Computed values

| Crystal | Symmetry | Case | Functional | Result |
|---|---|---|---|---|
| (101)-oriented L10 iron platinum surface | P4/mmm | 4.4 Å thin film | PBE | WF 4.8 eV |
| ruthenium diboride | Pmmn | neutral B self-interstitial, calculated in a cell of 24 atoms | LDA | near-Fermi-level density of states (DOS, window half-width ≈ 0.4 eV) 0.282 states/eV per atom |